DFT results

## Sn8PdCoLa4 (#8)
PET-OMat-S (machine-learned potential) results
heat of formation: -0.68 eV/atom

## InCd2Ag3Ba3Ge6 (#22), +3.38% shear, axes [010] and [100]
PET-MAD-S 1.6 (machine-learned potential) results
ΔE vs. the undeformed cell: 3.649 meV atom⁻¹
shear component of the stress tensor: 1.407 GPa

## RuCoNi2Si8 (R-3m), at 12 GPa
DFT (PBEsol) results
cell volume per atom: 12.5 Å³ per atom

## Sr2YFe3O9 (P-3m1)
DFT (PBEsol) results
heat of formation: -2.23 eV/atom